Simulation summary

hexagonal Mn5Co in P-62m, [0001]–[11-20] shear strain: +1.5%
functional: DFT (PBEsol)
near-Fermi-level density of states (DOS, window half-width ≈ 0.2 eV): 1.231 states/eV per atom
strain energy: 1.141 meV/atom
shear component of the stress tensor: 2.357 GPa

Ca2Pd3Ga in R-3m
functional: BEEF-vdW
near-Fermi-level density of states (DOS, window half-width ≈ 0.2 eV): 0.432 states/eV per atom

ZrTiSe2Te2 in P3m1, at 1.5 GPa
functional: DFT-LDA
near-Fermi-level density of states (DOS, window half-width ≈ 0.2 eV): 0.365 states/eV per atom

trigonal Ca2Ni3CuSiGe in P3m1
functional: r²SCAN+rVV10
near-Fermi-level density of states (DOS, window half-width ≈ 0.2 eV): 0.486 states/eV per atom

tetragonal HfPd in P4/nmm
functional: DFT (PBEsol)
near-Fermi-level density of states (DOS, window half-width ≈ 0.2 eV): 0.825 states/eV per atom
average band velocity magnitude at EF: 2.740 10⁵ m/s
Voigt–Reuss–Hill shear modulus: 55.60 GPa
VRH-averaged elastic modulus E: 148.3 GPa
stiffness matrix element C11: 179.1 GPa
stiffness matrix element C12: 138.7 GPa

AuVS2 in R-3m, at 20 GPa
functional: revTPSS
near-Fermi-level density of states (DOS, window half-width ≈ 0.2 eV): 0.350 states/eV per atom
average band velocity magnitude at EF: 4.123 10⁵ m/s

tetragonal La2Ir3CuGa4 in P-4m2, -1% equibiaxial strain in (110)
functional: hybrid DFT (HSE06)
near-Fermi-level density of states (DOS, window half-width ≈ 0.2 eV): 0.589 states/eV per atom
mean in-plane stress σ∥ (positive = tensile): -0.343 GPa

orthorhombic copper germanium sulfide in Imm2, +4.5% equibiaxial strain in (100)
functional: DFT (PBEsol)
near-Fermi-level density of states (DOS, window half-width ≈ 0.2 eV): 0.079 states/eV per atom
strain energy: 29.94 meV/atom
mean in-plane stress σ∥ (positive = tensile): 5.874 GPa

rhombohedral tantalum diselenide in R-3m
functional: MS1
near-Fermi-level density of states (DOS, window half-width ≈ 0.2 eV): 0.532 states/eV per atom
average band velocity magnitude at EF: 5.059 10⁵ m/s

tetragonal IrCoAl2 in P4/mmm, +1% equibiaxial strain in (001)
functional: WC
near-Fermi-level density of states (DOS, window half-width ≈ 0.2 eV): 0.308 states/eV per atom
average band velocity magnitude at EF: 4.077 10⁵ m/s
near-EF spin polarization: 17.59 %
maximum spin magnetic moment on a single atom: 0.312 Bohr magnetons

tetragonal BaYPdNiO5 in P4mm, at a pressure of 7.5 GPa
functional: DFT (r2SCAN)
near-Fermi-level density of states (DOS, window half-width ≈ 0.2 eV): 0.250 states/eV per atom

tetragonal IrPtNi3Al5 in P4mm, +2.4% biaxial (001) strain at constant perpendicular cell length
functional: DFT (r2SCAN)
near-Fermi-level density of states (DOS, window half-width ≈ 0.2 eV): 0.347 states/eV per atom
strain energy: 17.73 meV/atom
mean in-plane stress σ∥ (positive = tensile): 8.985 GPa

In2GaP2As in Immm, at 20 GPa
functional: WC
near-Fermi-level density of states (DOS, window half-width ≈ 0.2 eV): 0.443 states/eV per atom

Ta3Nb in Cmcm, +3.38% shear strain between [001] and [100]
functional: DFT (r2SCAN)
near-Fermi-level density of states (DOS, window half-width ≈ 0.2 eV): 1.258 states/eV per atom
strain energy: 4.477 meV/atom
shear component of the stress tensor: 2.296 GPa

tetragonal Ru4Pd4Ni in I4/mmm
functional: DFT (PBEsol)
near-Fermi-level density of states (DOS, window half-width ≈ 0.2 eV): 1.428 states/eV per atom

orthorhombic Cu5AuSn2 in Amm2, -1.5% equibiaxial strain in (001)
functional: DFT (PBEsol)
near-Fermi-level density of states (DOS, window half-width ≈ 0.2 eV): 0.253 states/eV per atom
strain energy: 3.106 meV/atom
mean in-plane stress σ∥ (positive = tensile): -2.225 GPa

A15 V3Au, +1.5% equibiaxial strain in (111)
functional: hybrid DFT (HSE06)
near-Fermi-level density of states (DOS, window half-width ≈ 0.2 eV): 0.613 states/eV per atom

cubic ZrRuMnAl in F-43m
functional: DFT-LDA
near-Fermi-level density of states (DOS, window half-width ≈ 0.2 eV): 1.089 states/eV per atom
average band velocity magnitude at EF: 1.882 10⁵ m/s
near-EF spin polarization: -82.80 %
maximum spin magnetic moment on a single atom: 1.700 Bohr magnetons

tetragonal Sc2W in I4/mmm
functional: DFT (r2SCAN)
near-Fermi-level density of states (DOS, window half-width ≈ 0.2 eV): 1.478 states/eV per atom
average band velocity magnitude at EF: 3.139 10⁵ m/s

tetragonal TiZnPb2 in P4/mmm
functional: HSE03
near-Fermi-level density of states (DOS, window half-width ≈ 0.2 eV): 0.507 states/eV per atom
Voigt–Reuss–Hill shear modulus: 18.99 GPa
VRH-averaged elastic modulus E: 52.16 GPa
stiffness matrix element C11: 101.5 GPa
stiffness matrix element C12: 38.60 GPa
stiffness matrix element C13: 55.37 GPa

rhombohedral Ti2TlN in R3m
functional: revTPSS
near-Fermi-level density of states (DOS, window half-width ≈ 0.2 eV): 0.600 states/eV per atom
average band velocity magnitude at EF: 2.573 10⁵ m/s

tetragonal TiMo2Al2 in P4/mbm, -3.6% equibiaxial strain in (110)
functional: DFT (PBEsol)
near-Fermi-level density of states (DOS, window half-width ≈ 0.2 eV): 0.394 states/eV per atom
strain energy: 49.11 meV/atom
mean in-plane stress σ∥ (positive = tensile): -15.07 GPa

orthorhombic CoSn4 in Ccce
functional: DFT (r2SCAN)
near-Fermi-level density of states (DOS, window half-width ≈ 0.2 eV): 0.373 states/eV per atom

rhombohedral SnPAs2 in R3m
functional: BEEF-vdW
near-Fermi-level density of states (DOS, window half-width ≈ 0.2 eV): 0.355 states/eV per atom
average band velocity magnitude at EF: 5.883 10⁵ m/s